Calculations on a (100)-oriented α-cristobalite-like CO₂ surface (film thickness 4.0 Å) with PBEsol yield an electron affinity (EA) of 3.4 eV.
Calculations on a (112̄0)-oriented rhombohedral CaTlScN₂ surface (R3m) (film thickness 5.1 Å) with PBE yield an electron affinity (EA) of 2.5 eV.
With PBE, we obtain for a (110)-oriented α-CuInSe₂ surface (film thickness 6.2 Å) an electron affinity (EA) of 4.4 eV. In the lab, CuInSe2 (chalcopyrite, I-42d) shows an electron affinity of 4.58 eV (300 K).
With PBE, we obtain for a 2D sheet of orthorhombic WO₂Br₂ (Pmma) (layer count 2) an electron affinity (EA) of 6.1 eV.
Calculations on the (11-20) surface of CdZnO2 (P3m1) (8.4 Å film) with LDA yield an electron affinity (EA) of 5.4 eV.
Calculations on a neutral S vacancy in a sheet of SnS2 (36-atom cell) with PBE (remark: doubtful) yield an electron affinity (EA) of 5.4 eV.
With WC, we obtain for a (112̄0)-oriented trigonal Cd₂SeTe surface (P3m1) (film thickness 4.5 Å) an electron affinity (EA) of 3.3 eV.
Calculations on the (11-20) surface of ScTlSe2 (R-3m) (5.8 Å film) with PBE yield an electron affinity (EA) of 3.6 eV.
With PBE, we obtain for a (112̄0)-oriented rhombohedral Si₂GeSn surface (R3m) (H-capped slab of thickness 6.2 Å) an electron affinity (EA) of 3.4 eV.
With HSE06@PBE, we obtain for the (001) surface of rock-salt ZnO (Fm-3m) (10.8 Å film) an electron affinity (EA) of 4.2 eV. When ZnO (wurtzite, P63mc) is measured, the electron affinity is 4.57 eV (298 K).
With PBEsol, we obtain for a (001)-oriented rutile-type SiO₂ surface (film thickness 6.7 Å) an electron affinity (EA) of 4.5 eV. In experiments on SiO2 (amorphous), the electron affinity is 0.9 eV (298 K).
Calculations on a 2D sheet of BiGaS₃ with PBEsol yield an electron affinity (EA) of 4.7 eV.